Within v2-sregTM, Pt₂PdMn₃ (#156) (ISPIN = 1) is found to have an electronic density of states near the Fermi level (within about 0.4 eV) of 1.419 states/eV per atom.
Au₂InGa₄ (#12) was studied in optB88-vdW (remark: doubtful: it includes the strain energy of another functional's geometry), where its enthalpy of formation equals 0.01 eV per atom.
Within r2SCAN+D3(BJ), SO₂ (#41) (under uniaxial strain of -1% in the [010] direction) is found to have a calculated band gap Eg of 2.84 eV.
VMoNi8 (P4/m) (+1.6% uniaxial strain along [100]) was studied in DFT (PBEsol), where its electronic density of states near the Fermi level (within about 0.2 eV) equals 1.168 states/eV per atom, its total energy per atom referenced to zero strain equals 1.575 meV/atom and its axial stress under uniaxial loading (tensile positive) equals 3.054 GPa.
Cu₂TeS (#36) was studied in MACE-MPA-0 (machine-learned potential), where its min. optical phonon freq. at Γ (imag. as negative) equals 32.50 cm^-1.
Ta₁₁Mo (#65) was studied in EAM (force field), where its bulk modulus K equals 197 GPa.
AsP₃ (#160) (under biaxial strain of -1.5% in the (0001) plane) was studied in r2SCAN+D3(BJ) (remark: doubtful), where its total energy per atom referenced to zero strain equals -6.147 meV/atom.
Mg4HgS2Te3 (Cm) was studied in DFT (PBEsol), where its calculated band gap Eg equals 1.14 eV.